Computed values

At the HSE06 on r2SCAN geometries level, a Ga atom (bonded to 4 O; 2.66 Å from the defect) at an O vacancy holding one H (charge -1; as H on metal; the missing O was bonded to 3 In and 1 Zn; nearest metals Zn at 1.7 Å, In at 2.0 Å, In at 2.3 Å, In at 2.3 Å and Zn at 3.0 Å) in a-InGaZnO4 (remark: such values missed their lab check; a learned potential made the glass; it may ionize in a larger cell; metals trap two of the electrons, and in HSE06 such forms are almost never as stable as charge +1) shows a C_Q(⁷¹Ga) of -18.5 MHz.
At the HSE06 on r2SCAN geometries level, a Ga atom (bonded to 5 O; 2.92 Å from the defect) at interstitial H (charge -1; as H on metal; nearest metals Ga at 1.5 Å, Ga at 2.7 Å, Ga at 2.9 Å, Ga at 3.1 Å and Ga at 3.4 Å) in a-Ga2O3 (remark: such values missed their lab check; a learned potential made the glass; usually not the lowest form at this charge) shows a C_Q(⁷¹Ga) of 23.0 MHz.
At the LAK on r2SCAN geometries level, a Ga atom (bonded to 4 O; 2.80 Å from the defect) at interstitial H (charge -1; as a hydroxyl; nearest metals Zn at 2.3 Å, Zn at 2.3 Å, Ga at 2.5 Å, Ga at 2.8 Å and In at 3.0 Å) in amorphous phase of In-Ga-Zn-O with 1:1:2 cation stoichiometry (remark: such values missed their lab check; a learned potential made the glass; metals trap two of the electrons, and in HSE06 such forms are almost never as stable as charge +1) shows a C_Q(⁷¹Ga) of 14.1 MHz.
At the HSE06 on r2SCAN geometries level, a Ga atom (bonded to 4 O; 3.81 Å from the defect) at interstitial H (charge -1; as H on metal; nearest metals Zn at 1.7 Å, Ga at 1.7 Å, Zn at 3.1 Å, Ga at 3.2 Å and Zn at 3.2 Å) in a-GaZnO (Ga:Zn = 5:1) (remark: such values missed their lab check; a learned potential made the glass; usually not the lowest form at this charge; includes a lasting rearrangement of the glass) shows a C_Q(⁷¹Ga) of 28.5 MHz.